an N vacancy in a stack of monoclinic HfO2(001) between TiN(111) electrodes (1.1 Å inside the electrode from interface 1, at a site bonded to 6 Ti, 6.3×10¹³ per cm²) was studied in hybrid DFT (HSE06) (remark: one site in one model; only its sign was checked against measurements), where its ΔΦB,n (> 0 when the effective work function increases) equals 0.02 eV.

Within hybrid DFT (HSE06), substitutional C on the O site in the TiN(001)/m-ZrO₂(010)/TiN(001) MIM stack, O-rich by 5.5 per nm² (0.8 Å from the outermost atomic plane of the electrode at interface 1, coordinated by 1 Ti and 2 Zr, 9.2×10¹³ cm⁻²) (remark: one site in one model; the defect moves or rebonds away from this site; includes another atom's leaving its site; includes a wider rearrangement of the stack; only its sign was checked against measurements) is found to have a ΔΦB,n (> 0 when the effective work function increases) of 0.23 eV.

Within hybrid DFT (HSE06), an extra H atom at an interstitial site in an amorphous SiO₂ stack between TaN(001) electrodes, O-enriched by 4.0 per nm² (at interface 1, 1.6 Å away from the last atomic plane of the electrode, 8.0×10¹³ cm⁻²) (remark: one site in one model; only its sign was checked against measurements) is found to have a ΔΦB,n (> 0 when the effective work function increases) of 0.25 eV.

V_O in an amorphous-Al₂O₃ stack between TiN(001) electrodes (2.0 Å from the outermost atomic plane of the electrode at interface 2, coordinated by 2 Al and 1 Ti, 8.6×10¹³ cm⁻²) was studied in DFT (r2SCAN) (remark: one site in one model; only its sign was checked against measurements), where its ΔΦB,n (> 0 when the effective work function increases) equals -0.01 eV.

an O vacancy in a stack of monoclinic HfO₂(010) sandwiched between W(110) electrodes, with an excess of 5.6 O per nm² (1.9 Å from the outermost atomic plane of the electrode at interface 2, coordinated by 2 Hf and 1 W, 9.4×10¹³ cm⁻²) was studied in LAK (remark: one site in one model; only its sign was checked against measurements), where its ΔΦB,n (> 0 when the effective work function increases) equals -0.10 eV.

W on Al's site in a stack of amorphous Al2O3 between W(110) electrodes with 6.2 more O per nm² (2.4 Å from the outermost electrode plane at interface 1, site bonded to 4 O, 8.8×10¹³ cm⁻²) was studied in hybrid DFT (HSE06) (remark: one site in one model; includes another atom's leaving its site; another form of the defect shifts it differently; only its sign was checked against measurements), where its ΔΦB,n (> 0 when the effective work function increases) equals 0.86 eV.

C on the O site of o-Hf₀.₅Zr₀.₅O₂ sandwiched between TiN(111) electrodes having 5.6 more O per nm² (1.4 Å from the outermost atomic plane of the electrode at interface 1, coordinated by 2 Hf and 3 Ti, 6.3×10¹³ cm⁻²) was studied in DFT (PBEsol) (remark: one site in one model; the oxide holds a little charge at the Fermi level; only its sign was checked against measurements), where its ΔΦB,n (> 0 when the effective work function increases) equals 0.11 eV.

Within DFT (PBEsol), a Ti vacancy in a stack of amorphous SiO2 between TiN(001) electrodes with 1.7 more O per nm² (in the interfacial atomic layer of the electrode at interface 1, 5 N nearest neighbours, areal density 8.6×10¹³ cm⁻²) (remark: one site in one model; only its sign was checked against measurements) is found to have a ΔΦB,n (> 0 when the effective work function increases) of 0.08 eV.

Within DFT (r2SCAN), interstitial N in a stack of amorphous SiO2 between Ru(0001) electrodes with 1.1 more O per nm² (1.0 Å from the electrode's outer plane at interface 1, 10.5×10¹³ per cm²) (remark: one site in one model; only its sign was checked against measurements) is found to have a ΔΦB,n (> 0 when the effective work function increases) of 0.06 eV.

Within hybrid DFT (HSE06), O_i in an Mo(110)/a-Al₂O₃/Mo(110) stack (interface 1, 3.3 Å on the electrode side, density per area 8.9×10¹³ cm⁻²) (remark: one site in one model; only its sign was checked against measurements) is found to have a ΔΦB,n (> 0 when the effective work function increases) of -0.06 eV.

Within LAK, Nb on Si's site in a stack of amorphous SiO2 between Mo(110) electrodes with 1.8 more O per nm² (2.6 Å from the electrode's outer plane at interface 1, at a site bonded to 4 O, 8.9×10¹³ per cm²) (remark: one site in one model; includes a wider rearrangement of the stack; only its sign was checked against measurements) is found to have a ΔΦB,n (> 0 when the effective work function increases) of 0.22 eV.

Within DFT (r2SCAN), Ru on Al's site in a stack of amorphous Al2O3 between Ru(0001) electrodes (2.0 Å from the outermost atomic plane of the electrode at interface 1, coordinated by 3 O and 2 Ru, 10.5×10¹³ cm⁻²) (remark: one site in one model; only its sign was checked against measurements) is found to have a ΔΦB,n (> 0 when the effective work function increases) of 0.45 eV.

Within LAK, interstitial H in a W(001)/orthorhombic Hf₀.₅Zr₀.₅O₂/W(001) stack (at interface 1, 1.4 Å away from the last atomic plane of the electrode, 7.5×10¹³ cm⁻²) (remark: one site in one model; only its sign was checked against measurements) is found to have a ΔΦB,n (> 0 when the effective work function increases) of -0.01 eV.